Computed values

* WMoN2 (Imm2), (100) surface, 7.2 Å film: PBE vacuum work function 4.44 eV
* ordered MoS$_{1.25}$Se$_{0.25}$Te$_{0.5}$ (P3m1, no. 156): rev-vdW-DF2 calculated energy of the lowest unoccupied state relative to the highest occupied state 0.000 eV